{"compound": "Gd6IrCl10", "space_group": "P-1", "method": "r²SCAN+rVV10", "electron m* at 6° relative to the a axis [m₀]": 5.5, "electron effective mass in a direction tilted 17 degrees from the perpendicular to the ab plane [m₀]": 16, "effective mass of electrons at an angle of 17° to the crystallographic b axis [m₀]": 29}
{"compound": "tetragonal RuCoScSi2", "space_group": "No. 119", "method": "r2SCAN meta-GGA", "heat of formation [eV per atom]": -0.77}
{"compound": "TiTaGaC", "space_group": "P-6m2", "method": "r2SCAN meta-GGA", "spectral reflectance R(λ) at 450 nm [%]": 49, "spectral reflectance R(λ) at 550 nm [%]": 45, "spectral reflectance R(λ) at 633 nm [%]": 49, "spectral reflectance R(λ) at 650 nm [%]": 49}
{"compound": "tetragonal Cu4Pt4Rh", "space_group": "No. 139", "method": "r2SCAN meta-GGA", "mean Bader atomic volume of rhodium [Å³]": 14.0, "mean Bader atomic volume of platinum [Å³]": 16.4, "mean Bader atomic volume of copper [Å³]": 10.8}